DFT results

When SnCaS2 (P4/nmm, No. 129) (initialized in the P21/m phase) is calculated with LDA (VWN), the calculated bandgap energy is 0.45 eV. We ran GGA-PBEsol on Pb3SeTe2 (P-3m1, No. 164) and found that its lowest optical-branch frequency at the BZ center (negative for an imaginary mode) is 45.16 1/cm. When LiSnNO (Pmmn) is calculated with GGA-PBEsol, the V/N is 10.7 Å³ per atom. When InCo2Y (Pmma, No. 51) is calculated with EV93, the D(E) averaged from about 0.2 eV below to about 0.2 eV above E_F is 1.083 states/eV per atom, the spin polarization P close to the Fermi level is -56.20 % and the largest local magnetic moment (spin contribution) is 1.676 μB.